{"formula": "CoSnWO6", "sg": "P-421m", "xc": "r²SCAN+U+rVV10", "volume [Å³/atom]": 11.3}
{"formula": "Ca2ScS4", "sg": "Cmmm", "xc": "r2SCAN", "volume [Å³/atom]": 25.1}
{"formula": "RuSF2", "sg": "P21", "xc": "r²SCAN+rVV10", "remark": "the magnetic order is undecided", "largest atomic moment [μB]": 0.92, "magnetisation [T]": 0.21, "size of the spin polarisation at Fermi level [%]": 100, "lead of parallel spins over the best other order [meV per magnetic atom]": 2}
{"formula": "KNbSe2", "sg": "Cm", "xc": "r²SCAN+rVV10", "net magnetic moment [μB/atom]": 0.00}
{"formula": "Sc3Ni8Zn3Al2", "sg": "Pm-3m", "xc": "r2SCAN", "volume [Å³/atom]": 13.0}
{"formula": "Co2Sn2Ge", "sg": "P-4c2", "xc": "r2SCAN", "net magnetic moment [μB/atom]": 0.39}
{"formula": "cubic BAs", "case": "(110) facet", "xc": "r²SCAN+rVV10", "surface energy [J/m2]": 1.81}
{"formula": "Ru2Si2O9", "sg": "P1", "xc": "r²SCAN+rVV10", "net magnetic moment [μB/atom]": 0.00}